{"formula": "amorphous In-Ga oxide (In:Ga = 1:5)", "case": "O vacancy holding one H (charge 0; as H on metal; the missing O was bonded to 3 Ga; nearest metals Ga at 1.7 Å, Ga at 1.8 Å, Ga at 2.2 Å, Ga at 3.4 Å and Ga at 3.5 Å)", "xc": "HSE06", "remark": "not checked against measurements; a learned potential made the glass; it may ionize in a larger cell", "E(q) − [E(q+1) + E(q−1)]/2 (positive means charge state q is never stable) [eV]": 0.65}
{"formula": "rs-Al0.67Sc0.33N doped with 4.17 cation% Be and 4.17 anion% O", "case": "stress-free, one quasi-random Al30Sc16Be2N46O2 cell", "xc": "HSE06 on r2SCAN+rVV10 geometries", "remark": "not checked against measurements", "valence band edge relative to the wurtzite VBM, with levels aligned at the anions [eV]": 1.06, "CBM offset from the wurtzite phase with alignment at the anions [eV]": -0.85}
{"formula": "a-Si3N4 slab terminated by NH2 (4.3 nm⁻²) and NH (4.3 nm⁻²)", "case": "reaction RuO4 → RuO4* (in which the surface's Si-N bond parts) at a full inhibitor layer of acetylacetone (enol) (bound by Hacac + NH2* → C5H7O2* + NH3; 3.4 per nm²), less one molecule per cell,, 1.16 nm² cell, gas at 10 Pa", "xc": "transition-state theory on HSE06-D3(BJ)//r2SCAN+rVV10", "remark": "not checked against measurements; from a constrained structure, not a true saddle; its edge-sharing tetrahedra may be unusually reactive; one patch of a glass that a learned potential made; other bonds change too; the slab has a lower form; with estimated vibrations", "log10 of the rate constant from the adsorbed state in s⁻¹ at 250 °C": -18.4}
{"formula": "reaction (MeCp)* → cyclo[C(CH2)CHCHCHCH]* + H* on Al/Sc-terminated Al3Sc(111)", "xc": "r2SCAN+rVV10//rev-vdW-DF2", "remark": "the same calculation in rev-vdW-DF2 missed its lab check", "ETS − EIS, with the adsorbed reactant as initial state [eV]": 1.33}